- Cu1 Ni1 O6 Pu1 [P4_2nm]: r2SCAN+U total magnetic moment per atom 0.11 Bohr magnetons per atom
- Ba2PuTiO6 [Fm-3m]: r2SCAN total magnetic moment per atom 0.00 Bohr magnetons per atom
- Co4 Rh1 Zr1 [F-43m]: r2SCAN total magnetic moment per atom 1.19 Bohr magnetons per atom
- Fe1 Hf4 Pd15 [P4/mmm]: r2SCAN total magnetic moment per atom 0.00 Bohr magnetons per atom
- Cr4 F12 Na3 [R-3]: r2SCAN+U total magnetic moment per atom 0.79 Bohr magnetons per atom
- CoSO4·4H2O [P21/c]: r2SCAN+U+rVV10 total magnetic moment per atom 0.00 Bohr magnetons per atom
- Pd2 Ti1 Zr3 [Cmmm]: r2SCAN total magnetic moment per atom 0.00 Bohr magnetons per atom
- Au1 Ca2 La1 [Pnma]: r2SCAN total magnetic moment per atom 0.04 Bohr magnetons per atom
- Cu2 Ni5 Pt2 [C2/m]: r2SCAN total magnetic moment per atom 0.48 Bohr magnetons per atom
- Fe1 La1 Y2 [Pnma]: r2SCAN total magnetic moment per atom 0.00 Bohr magnetons per atom
- Pd9 Sb1 V2 [P4/mmm]: r2SCAN total magnetic moment per atom 0.00 Bohr magnetons per atom
- Fe2 K4 O5 [P2_1/c]: r2SCAN+U total magnetic moment per atom 0.00 Bohr magnetons per atom
- Mg1 Ni6 Sc12 [Im-3]: r2SCAN total magnetic moment per atom 0.13 Bohr magnetons per atom
- Mn1 Ni2 S4 [Imma]: r2SCAN total magnetic moment per atom 0.43 Bohr magnetons per atom
- Mn1 Te1 Y3 [P2_1/m]: r2SCAN+rVV10 total magnetic moment per atom 0.00 Bohr magnetons per atom
- La1 Mn2 O12 Sr3 Ti2 [P1]: r2SCAN+U total magnetic moment per atom 0.00 Bohr magnetons per atom
- Gd1 Li1 Se3 Sr1 [C2/m]: r2SCAN+rVV10 total magnetic moment per atom 0.00 Bohr magnetons per atom
- Mg15Ti [P-6m2]: r2SCAN total magnetic moment per atom 0.00 Bohr magnetons per atom
- Cs2 F6 Tl1 Yb1 [Fm-3m]: r2SCAN total magnetic moment per atom 0.10 Bohr magnetons per atom
- Ir1 Pd2 Y8 [C2/m]: r2SCAN total magnetic moment per atom 0.04 Bohr magnetons per atom
- Cr1 F2 In1 Se1 [P4/mmm]: r2SCAN total magnetic moment per atom 0.74 Bohr magnetons per atom
- Mg1 N4 Re1 Sr2 [P2_1/m]: r2SCAN total magnetic moment per atom 0.00 Bohr magnetons per atom
- Ba2 Mg1 Sr6 [P-6m2]: r2SCAN total magnetic moment per atom 0.12 Bohr magnetons per atom
- Y5Fe2Zn [I4/mcm]: r2SCAN total magnetic moment per atom 0.00 Bohr magnetons per atom
- Cu1 La2 O12 Se4 [P2_1/c]: r2SCAN total magnetic moment per atom 0.00 Bohr magnetons per atom
- Sr2Co2P2N [C2/m]: r2SCAN total magnetic moment per atom 0.00 Bohr magnetons per atom
- Ir1 Mn2 Pt9 [P4/mmm]: r2SCAN total magnetic moment per atom 0.00 Bohr magnetons per atom
- HfTa3Mn4 [P4/mmm]: r2SCAN total magnetic moment per atom 0.03 Bohr magnetons per atom
- Hf1 K4 S8 U3 [R-3m]: r2SCAN+rVV10 total magnetic moment per atom 0.00 Bohr magnetons per atom
- Np1 O6 Sr1 Zr1 [P-31c]: r2SCAN total magnetic moment per atom 0.11 Bohr magnetons per atom
- Cr1 N4 Pu2 Sr1 [Cmcm]: r2SCAN total magnetic moment per atom 1.50 Bohr magnetons per atom
- NiAuTe2 [R-3m]: r2SCAN+rVV10 total magnetic moment per atom 0.00 Bohr magnetons per atom